Computed values

| compound | symmetry | system | functional | remark | result | measured |
|---|---|---|---|---|---|---|
| TaAs | I41md | (110) surface, 3.6 Å film | DFT (PBEsol) | - | specific surface energy 2.01 J/m^2 | - |
| LiCo6P4 | P-6m2 | Te_P (9-fold site), with 25% tellurium | WC | - | electronic density of states near the Fermi level (within about 0.4 eV) 0.640 states/eV per atom | - |
| Na8TeSeO10 | P1 | - | DFT (PBE) | doubtful: the cell and its end members may not have kept one structure | ΔH_mix relative to Na4TeO5 (P-1) and Na4SeO5 (P-1) 5.560 meV atom⁻¹ | - |
| Na2PdC2 | P-3m1 | As substituting for C, 1 in 12 | DFT (r2SCAN) | doubtful | energy of substitution 1.93 eV | - |
| Fe3Sn | Fm-3m | neutral Sn vacancy, 32-atom cell, Sn-rich | DFT (PBEsol) | - | formation energy 0.77 eV | - |
| alpha-cristobalite SiO2 | P4_12_12 | (001) facet, thickness t = 5.3 Å | PBE0@PBE | - | computed band gap E_g 6.02 eV | bulk SiO2 (phase not stated): band gap 9.0 eV (300 K) |
| ordered Ta0.6Nb0.4C | C2/m | neutral V_C (site 2 of 3), 30-atom host supercell, chemical potentials taken from the elemental phases | DFT (r2SCAN) | doubtful: it includes the strain energy of another functional's geometry | formation energy 0.50 eV | - |
| anti-Ruddlesden–Popper Ca4Bi2O | - | Te_Bi, with 25% tellurium | DFT (PBEsol) | - | length of lattice vector a 4.658 Å; c 16.49 Å; mean dopant–neighbour distance over the 9 closest atoms 3.276 Å; volume change per atom -0.726 % | - |
| TaGeSi | Fdd2 | (010) facet, thickness t = 10.9 Å | DFT (LDA) | - | computed band gap E_g 0.00 eV | bulk TaGeSi (phase not stated): band gap 0 eV (metallic, no gap) |
| PbSnI2Br2 | - | nanosheet | DFT (PBE) | - | E_mix (reference: PbSnBr4 and PbSnI4 sheets of the same type) 4.943 meV atom⁻¹ | - |
| CrGeTe2 | P-3m1 | (10-10) facet, thickness t = 7.2 Å | DFT (LDA) | doubtful: it includes the strain energy of another functional's geometry | specific surface energy 0.42 J/m^2 | - |
| SnHf3O8 | Immm | (001) facet, thickness t = 10.2 Å | DFT (PBE) | doubtful: it includes the strain energy of another functional's geometry | specific surface energy 1.30 J/m^2 | - |